| Crystal | Symmetry | Theory | Hyperbolic spectral bandwidth Δ(ħω) [eV] | Average imaginary part of the interband relative permittivity (800–2500 nm) |
|---|---|---|---|---|
| SnAl3Pt4Sr2 | P-4m2 | r²SCAN | 0.00 | 37 |
| AlGaCu4 | C2/m | r²SCAN | 0.00 | 24 |
| Pt3Mg2Sb | R-3m | r²SCAN | 0.00 | 32 |
| AlCu3 | I4/mmm | r²SCAN | 0.00 | 13 |
| Zn11RhCa | C2/m | r²SCAN | 0.00 | 60 |
| Y2AuGa3 | Fmmm | r²SCAN | 0.00 | 25 |
| Sr2ScTeO6 | R-3 | r²SCAN | 0.00 | 0.00 |
| SnZn4Ag5 | P4/mmm | r²SCAN | 0.00 | 49 |
| InRh5Ca2As2 | P4/mbm | r²SCAN | 0.00 | 29 |
| SnRhSr | C2/m | r²SCAN | 0.00 | 24 |
| In4Sr | I4/mmm | r²SCAN | 0.33 | 27 |
| Ga2Zn7Mg3 | R-3m | r²SCAN | 0.00 | 89 |
| AlNi2Y | R-3m | r²SCAN | 0.00 | 23 |
| AuAg3La4 | Pmm2 | r²SCAN | 0.00 | 41 |
| InPtPdGd | P6_3mc | r²SCAN | 0.00 | 35 |
| HgLi4 | I4/m | r²SCAN | 0.00 | 26 |